First-principles data

r2SCAN+rVV10 run on Y adatom on porous free-standing graphene lacking one six-atom ring, the 6 dangling-bond edge atoms each capped by one F, where it lands finished: Bader charge of Y = 1.28 e, Hirshfeld moment of Y = 0.86 μB, net spin moment = 0.97 μB, shortest Y-C distance = 2.20 Å, shortest Y-F distance = 2.30 Å
HSE06 run on polar orthorhombic (Pca21) Hf0.5Zr0.5O2 with Sc on 12.5% of the cation sites and W on 6.25% of the cation sites, stress-free, one quasi-random Hf13Zr13Sc4W2O64 cell, single domain, axis 1 the long one and 3 along the polarization as counted from fluorite (remark: not checked against measurements) finished: piezoelectric constant d33 = -2.4 pm/V, piezoelectric constant d31 = -8.8 pm/V, piezoelectric constant d32 = -1.9 pm/V, piezoelectric constant d15 = -8.1 pm/V, piezoelectric constant d24 = 4.8 pm/V, piezoelectric constant d33,f of a clamped film (along c) = -4.57 pm/V
RPBE//rev-vdW-DF2 run on SiH3N(CH3)2(ad) → SiH2N(CH3)2(ad) + H(ad) on Ni/Si-terminated NiSi(111) precovered with 7.8 × 10¹⁴ Ni atoms/cm², 1.16 nm² cell finished: energy of the transition state relative to the gas-phase reactant = -1.14 eV
DD-r2SCAN run on diamond-cubic Ge, substitutional nickel, in its lowest form at each charge (remark: the spin is unsure) finished: transition level above valence band (0/-1) = 0.22 eV, pressure coefficient of the transition level's height above the valence band (0/-1) = -2 meV/GPa, pressure coefficient of the transition level's depth below the conduction band (0/-1) = 50 meV/GPa; vs measured: Ge (Fd-3m): defect level above the valence band = 0.217 eV (for Ni, substitutional, single acceptor 0/-, p-type, DLTS)
r2SCAN ΔSCF on r2SCAN+rVV10 geometries run on GaN(10-10), with one NH2 on each top Ga and one H on each top N, Ga atom (in C2H6Ga; bonded to 2 C, and to 2 N of the surface) of the adsorbed product of the step N-H* + GaMe3 → N-GaMe2* + CH4, coverage 1.01 per nm² (remark: its lab check passed, but had no case like this; its calibration, in a metal, may not carry over; the product may have lower forms) finished: core-level Ga 2p3/2 binding energy (from the vacuum level of the adsorbate-free surface, calibrated to one measured line) = 1120.97 eV
RPBE//rev-vdW-DF2 run on Cu(acac)2 adsorbed on Al-terminated θ-CuAl2(001) precovered with 10.9 O per nm², 1.83 nm² cell, acac: acetylacetonate (remark: the same calculation in rev-vdW-DF2 missed its lab check on clean surfaces; the surface itself rearranges; the layer rearranges into a lower form than its reference; an adsorbed state may be short-lived; it may split as it lands; the layer has a lower arrangement that the search missed; the clean surface was searched harder than the layer; it binds differently on the clean surface) finished: change in adsorption energy from the clean surface (positive if weaker) = 0.46 eV
r2SCAN+rVV10 run on non-crystalline HfSiO4, reaction Si-O + H2S → Si-SH + H-O of one molecule with one Si-O bond, at one 1.63 Å bond picked for a low transition state, with the attacked Si bonded to 4 O, and the leaving O to 1 Si and 1 Hf at an angle of 121° to the bond, at the transition state (remark: a learned potential made the glass; other bonds change too; the highest of 2 saddles) finished: distance from the attacked Si to the leaving O = 2.53 Å, distance from the attacked Si to the molecule's S = 2.23 Å, distance from the molecule's S to the transferred H = 2.93 Å, distance from the leaving O to the transferred H = 0.98 Å
ωB97X-D3(BJ) run on gas-phase protolysis SiH(N(CH3)2)3 + PH3 → CH3N(CH3)Si(N(CH3)2)(PH2)N(CH3)CH3 + H2 finished: reaction entropy at 298 K and 1 bar = -30.0 J/(mol K), zero-point contribution to the reaction enthalpy = -10.3 kJ/mol
harmonic transition-state theory on r2SCAN+rVV10//rev-vdW-DF2 run on transfer of one hydrogen atom from HCOOH* to the surface, leaving COOH*, on Mo(321) initially covered with 2.4 Cp rings/nm², 1.67 nm² cell (remark: the same calculation in rev-vdW-DF2 missed its lab check on clean surfaces' barriers; the layer has a lower arrangement that the search missed; the barrier may be far too high, as the path may not begin at the reactant's lowest pose; any barrier to entering the layer is left out) finished: log10 of the reaction probability per collision from the gas (300 °C, if the layer doesn't block it) = 0.0
r2SCAN run on SiGe (F-43m) at 6.25% Mg occupancy of the Si site (1.5×10²¹ Mg atoms per cm³), ordered alloy, periodic array of neutral dopants, at the undoped r2SCAN lattice, no spin-orbit coupling (remark: not checked against measurements) finished: Fermi level below the valence band edge (undoped host with as many holes in jellium) = 0.668 eV
optB88-vdW on rev-vdW-DF2 geometries run on bare tetragonal SrTiO3(001), TiO2-ended, ordered monolayer of the phosphonic acid C8H19O3P (R-PO(OH)2 → RPO3H* + H*, R = octyl, H* on a surface anion), 3.3 molecules per nm², 1 per cell (remark: this kind of calculation missed its lab check; such changes were mostly too negative) finished: change in work function on coating (the step in the vacuum level, with no band bending) = -0.91 eV
RPBE on r2SCAN+rVV10 geometries run on short-circuited SrIrO3(001)/wurtzite GaN(0001)/SrIrO3(001) capacitor with IrO2-terminated electrodes, 8 cation planes thick, cubic perovskite SrIrO3 strained to fit the film, single domain (remark: the same calculation in HSE06 missed its lab check; an electrode reconstructed; an interface reacted; sensitive to spin; in GaN, electron barriers came out too high and hole barriers too low) finished: electron barrier (interface that the polarization points away from) = 1.03 eV, electron barrier (interface that the polarization points toward) = 0.86 eV, hole barrier (interface that the polarization points away from) = 0.99 eV, hole barrier (interface that the polarization points toward) = 1.16 eV
transition-state theory on r2SCAN+rVV10 run on otherwise clean GaAs(001)-c(4×4)α, reaction CH3* + H* → CH4(g) (recombinative desorption) at the two atoms of one dimer (Ga-CH3 and As-H), the dimer is the middle one of its block, 1.28 nm² cell (remark: this method missed its lab check on barriers; the surface rearranged as it relaxed) finished: log10 of the rate constant of crossing the barrier in s⁻¹ (400 °C) = 2.3, log10 of the rate constant of crossing the barrier in s⁻¹ (550 °C) = 4.3, log10 of the rate constant of crossing the barrier in s⁻¹ (700 °C) = 5.7
transition-state theory on r2SCAN+rVV10 run on non-crystalline La2Si2O7, reaction La-O + NH3 → La-NH2 + H-O of one molecule with one La-O bond, at one 2.16 Å bond picked for a low transition state and for a low product, with the attacked La bonded to 6 O, and the leaving O to 3 La at angles of 127° and 138° to the bond (remark: not checked against measurements; a learned potential made the glass; rough, as the saddle's unstable mode wasn't resolved; the attacked bond doesn't fully break; no tunnelling or back reaction) finished: log10 of the prefactor in s⁻¹ (including the zero-point term, 25 °C) = 14.5, log10 of the prefactor in s⁻¹ (including the zero-point term, 400 °C) = 13.6, log10 of the prefactor in s⁻¹ (including the zero-point term, 900 °C) = 13.3
ωB97X-D3(BJ) run on gaseous Pt(CH2CHCH2)(CH3S) finished: dipole moment = 3.51 D
r2SCAN run on polar orthorhombic (Pca21) HfO2 with Ca on 6.25% of the cation sites and compensating vacancies on 3.12% of the O sites, (001) film at 0% biaxial strain, one quasi-random Hf30Ca2O62 cell, uniform polarization reversal with oxygen crossing the cation planes, through Pbcm (remark: not checked against measurements) finished: switching barrier = 165.9 meV per formula unit, energy of the reversed state relative to the start, with the dopants left in place = 0.0 meV per formula unit, spontaneous polarization (half the charge switched along c) = 65.6 μC/cm²